DFT results

| Crystal | Space group | Method | Result |
|---|---|---|---|
| pyrochlore-type Pd2In2O7 | - | DFT-r2SCAN | zz component of the In electric-field-gradient tensor in its principal axis system -9.26 ×10²¹ V/m²; asymmetry parameter of the electric field gradient at In 0.00; In quadrupolar coupling constant CQ (absolute value) 173 MHz; highest ν_NQR(In) 28.8 MHz |
| Ni5SiSb | P4/mmm | DFT-r2SCAN | shear modulus of elasticity 74.2 GPa; elastic modulus (E) 197 GPa; Poisson's ratio 0.33; ρ 8.52 g/cm³; inverse volume compressibility 189 GPa; A^U 0.08 |
| C12H10CuN2O8 | P-1 | r²SCAN+rVV10 | mean Bader atomic volume of nitrogen 12.3 Å3; mean Bader atomic volume of hydrogen 3.3 Å3; mean Bader atomic volume of copper 10.4 Å3; mean Bader atomic volume of carbon 8.3 Å3; mean Bader atomic volume of oxygen 15.8 Å3 |
| MoTeS | R3m | r²SCAN+rVV10 | computed minimum direct band gap 1.46 eV; computed E_gap with SO coupling 0.58 eV |
| Tl3Ho2BiTe6 | C2/m | r²SCAN+rVV10 | V/N 34.1 Å³ per atom |
| Rb3CePa2O9 | P-3m1 | DFT-r2SCAN | computed E_gap with SO coupling 0.00 eV |
| La4Cu4O4Se3S | P4mm | DFT-r2SCAN | bulk modulus B0 84 GPa |
| La6P2Se3S | C2/m | r²SCAN+rVV10 | ratio of absorption cross-section to particle volume for a small sphere suspended in water at wavelengths of 400 to 700 nm 11 μm²/μm³; ratio of absorption cross-section to particle volume for a small sphere suspended in water at wavelengths of 700 to 1350 nm 29 μm²/μm³ |
| SrCa2Mg2 | P4/mbm | DFT-r2SCAN | bulk modulus B0 22 GPa |
| Rb2FeI4 | P21 | DFT-HSE06 | computed bandgap energy 3.30 eV |
| TlCr(SO4)2 | P-3 | r²SCAN+U | 3p orbital population per S atom (occupied states) 1.2; normalized first moment of the occupied S 3p projected density of states about the VBM -6.73 eV; 2p orbital population per O atom (occupied states) 4.9; normalized first moment of the occupied O 2p projected density of states about the VBM -3.47 eV |
| LaNiZn3 | Cmcm | DFT-r2SCAN | computed bandgap energy 0.00 eV |
| SrMgI4 | P2/m | DFT-HSE06 | computed bandgap energy 3.97 eV |
| SrCa2AuN | P4/mmm | DFT-r2SCAN | interband part of Im ε(ω) at a photon energy of 0.5 eV 60; interband part of Im ε(ω) at a photon energy of 0.75 eV 16; interband part of Im ε(ω) at a photon energy of 1 eV 6.9; interband part of Im ε(ω) at a photon energy of 1.25 eV 3.9; interband part of Im ε(ω) at a photon energy of 1.5 eV 3.3; interband part of Im ε(ω) at a photon energy of 2 eV 2.8 |
| Au2UI8 | P-1 | r²SCAN+rVV10 | U-site μ_spin magnitude (incl. SOC) 1.36 μB |
| Na3Ce2USe6 | C2/m | r²SCAN+rVV10 | average Bader charge of Na 0.86 e; average Bader charge of Ce 1.78 e; average Bader charge of U 1.86 e; average Bader charge of Se -1.33 e |